compound & space group & system & method & remark & result \\
\hline
monoclinic Ti$_3$Ca$_2$O$_8$ & C2/m & - & HSE06 hybrid DFT & - & unit cell dimension a 11.14 angstrom; unit-cell parameter b 6.056 angstrom; unit cell dimension c 5.040 angstrom; density 3.667 g/cm3; average nearest-neighbor distance 1.977 angstrom; cell angle beta (conventional cell) 110.5 degrees \\
(11$\bar{2}$0)-oriented trigonal SnGaBaH surface & P3m1 & 6.8 Å thick & HISS+SOC & doubtful: the cells may differ in a second way, such as a distortion that only some of them made, so their differences needn't come from the stated change & conduction band minimum below the vacuum level 3.7 eV \\